Fr2CuAsI6 (Fm-3m)
functional: r2SCAN+rVV10
shortest Cu–I bond length: 2.83 Å
shortest As–I bond length: 2.90 Å
shortest Fr–I bond length: 4.05 Å

LaPt2In5 (Immm)
functional: r2SCAN
shortest Pt–In bond length: 2.68 Å
shortest La–Pt bond length: 3.31 Å

ErPtGe (Pnma)
functional: r2SCAN
shortest Pt–Ge bond length: 2.53 Å
shortest Er–Pt bond length: 2.97 Å

Zr2In9 (P-3m1)
functional: r2SCAN
distance between nearest indium atoms: 3.08 Å
shortest Zr–In bond length: 3.10 Å

C5H8AgBrN2 (C2/c)
functional: r2SCAN+rVV10
shortest C–H bond length: 1.08 Å
shortest C–N bond length: 1.32 Å
shortest Ag–N bond length: 2.25 Å
shortest Ag–Br bond length: 2.75 Å

Y2Mg3Au2 (C2/m)
functional: r2SCAN
shortest Mg–Au bond length: 2.72 Å
shortest Y–Au bond length: 3.01 Å

K2Al2O(PO4)2 (P-1)
functional: r2SCAN
shortest P–O bond length: 1.49 Å
shortest Al–O bond length: 1.69 Å
shortest K–O bond length: 2.68 Å

Pd2MnSi (Cmcm)
functional: r2SCAN
shortest Pd–Si bond length: 2.43 Å
shortest Mn–Si bond length: 2.75 Å

NiPdSi (P-62m)
functional: r2SCAN
shortest Ni–Si bond length: 2.31 Å
shortest Pd–Si bond length: 2.44 Å

C14H9ClN4O5S (P-1)
functional: r2SCAN+rVV10
shortest C–S bond length: 1.67 Å
shortest C–Cl bond length: 1.72 Å

Co4InSn6 (I-42m)
functional: r2SCAN
shortest Co–Sn bond length: 2.51 Å
shortest In–Sn bond length: 3.12 Å

Ag6ZnAl5 (C2/m)
functional: r2SCAN
shortest Ag–Al bond length: 2.78 Å
shortest Ag–Zn bond length: 2.80 Å